formula, symmetry, case, theory, density of states N(E) averaged over approximately E_F ± 0.2 eV [states/eV per atom]
ω-Zr(0001) slab, P6/mmm, 11.5 Å thick layer, DFT (r2SCAN), 0.960